Calculated properties

[r²SCAN + Landauer transport] Ru at the [1-10]-tilt Σ3 (112) coherent twin boundary in body-centered cubic W, substitutional at W site, 2.71 solute atoms/nm² (remark: this method missed its lab check on pure metals' clean boundaries; the functionals differ widely on the added resistance; may not be converged): solute contribution to the specific grain boundary resistance = 0.084 fΩ m², area-normalized resistance = 1.08 fΩ m², 1 − T̄ (T̄ = mean electron transmission probability) = 47.5 %, Landauer conductance per unit area = 0.4399 ×10¹⁵ S/m²
[r2SCAN] InAl3As4 [P-43m], Pt on Al's site, an ordered alloy: Pt–As nearest-neighbour bond length for charge +1 = 2.45 angstrom, Pt dopant offset from the lattice site at q = +1 = 0.07 angstrom, Pt–As nearest-neighbour bond length for charge 0 = 2.45 angstrom, Pt dopant offset from the lattice site at q = 0 = 0.10 angstrom, Pt–As nearest-neighbour bond length for charge -2 = 2.46 angstrom, Pt dopant offset from the lattice site at q = -2 = 0.02 angstrom
[r²SCAN-D4//ωB97X-D3(BJ)] gaseous Rh((CH3)3CNH)Cl2 (remark: a ground state's spin is unsure): singlet energy relative to the triplet = -9.7 kJ mol⁻¹
[r2SCAN] orthorhombic Rh2Si [Pnma], Co2Si-type, b < a < c, (010)[001] shear, all other stress components relaxed: small-strain shear modulus = 97 GPa
[PBEsol] amorphous HfO2 surface model (OH coverage = 6.7 nm⁻²), band of the bend of OH bonded to two Hf (mixed with the antisymmetric Hf-O stretch of O bonded to two Hf; the 4th highest in wavenumber of 5 such; one mode per cell) at the reacting site before the step O-HfCl3* + H2O → O-HfCl2(OH)* + HCl (earlier: HfCl4 binds at O-H and loses Cl as HCl), computational cell 1.2 nm² in area (remark: not checked against measurements; one small patch, and a learned potential made the glass; rough, from few k-points): sum of the two in-plane components of the infrared intensity per cell = 95 km/mol
[HSE06-D3(BJ)//r²SCAN+rVV10] GaAs(110), with one OH on each top Ga and one H on each top As, etch step *AsH + HCl(g) → Cl (on 1 Ga) + *AsH-H (HCl splitting its H-Cl bond), 1.35 nm² cell (remark: not checked against measurements; the surface is metastable, as it has a lower form): ΔE_rxn (separated reactants → product) = -0.05 eV
[DD-PBE0 on HSE06 geometries] wurtzite AlN [P63mc], C on N's site next to O on N's site, charge -1, spin 1/2, about Cs symmetry, nucleus: C with 4 Al at 1.89 to 1.90 Å, part of the defect, 3.57 Å from the atom with the most spin (remark: this charge is never the stable one; rough, as it's sensitive to the k-mesh): ¹³C isotropic hyperfine parameter a_iso = 5.70 MHz, axial component b of the carbon-13 hyperfine tensor (A∥ = a + 2b) = 0.55 MHz
[RPBE ΔSCF on r²SCAN+rVV10 geometries] NiSi(010) (clean surface, Pnma indexing, b = shortest axis), C atom (bonded to 2 H, O and C; one of 4 alike) of intact adsorbed Si(OEt)4, coverage = 0.44/nm2 (remark: not checked against measurements; the thin slab distorts; the surface is metastable, as it has a lower form): core-level C 1s binding-energy shift (relative to C bonded to 2 H, O and C in gaseous Si(OEt)4, after adding the adsorbate-free surface's work function) = -0.08 eV
[PBE0-D3(BJ)//ωB97X-D3(BJ)] the gas-phase ligand exchange CoCl2 + SiH2I2 → CoClI + SiH2ClI (remark: not checked against measurements): ΔH of reaction at 298 K = -27.1 kJ mol⁻¹
[ωB97M-V/C-PCM//B3LYP-D4] the aqueous cleavage of the Hf-O bond of Hf(OH)3-OY(OH)2(H2O) (a cluster model of doped or mixed HfO2) by water, 3 further explicit waters, in pure water, hydrolysis (remark: this method missed its lab check; includes the metal's uptake of water; the metal may hold too few waters; forms with a further bridge, which can be much lower, were left out): activation free energy ΔG‡ for breaking the Hf-O bond at 25 °C (referenced to infinitely separated reactants) = -107.1 kJ mol⁻¹, Gibbs energy ΔG of the post-reactive complex relative to the reactants at infinite separation (25 °C) = -123.4 kJ mol⁻¹
[r²SCAN with half a core hole] gallium zinc oxide (amorphous, 2 Ga per 1 Zn), O atom (neighbours Ga at 1.90 Å (which has 4 O), Zn at 1.98 Å (4 O), Zn at 2.05 Å (4 O), Zn at 2.10 Å (4 O); 1.75 Å from the defect) at an O vacancy (charge +2; the missing O was bonded to 2 Ga and 2 Zn; nearest metals Ga at 1.8 Å, Zn at 2.3 Å, Zn at 2.6 Å, Ga at 2.6 Å and Zn at 3.0 Å) (remark: such values missed their lab check; a learned potential made the glass; includes a lasting rearrangement of the glass): O K-edge absorption onset shift relative to the same atom without the defect = 0.42 eV, change in oxygen K-edge X-ray absorption centroid energy from that of the same atom without the defect = -0.61 eV
[r2SCAN] hexagonal GaN, interstitial tungsten atom, charge 0, atom: Ga with 3 N at 1.90 to 2.43 Å and 1 W at 2.31 Å, 2.3 Å from the defect (remark: metastable, as the same atoms form a lower defect): ground-state Bader charge of Ga = 1.10 e, change in Ga Bader charge relative to the perfect crystal = -0.51 e